{"formula": "monoclinic ZrO2", "sg": "P21/c", "case": "Cl on O's site next to interstitial O, charge -2, spin 1/2, on the O site with 3 Zr at a mean 2.09 Å, about C1 symmetry, nucleus: Zr with 7 O at 2.05 to 2.28 Å, 5.63 Å from the atom with the most spin", "xc": "PBEsol on HSE06 geometries", "remark": "hardly checked against measurements for such a metal; much of the isotropic part may be the PAW potential's error; the isotropic part is numerically unsure by about 3 MHz; the orbital term is left out, and may be large; the isotropic part lacks core polarization", "isotropic ⁹¹Zr hyperfine coupling a [MHz]": -7.58}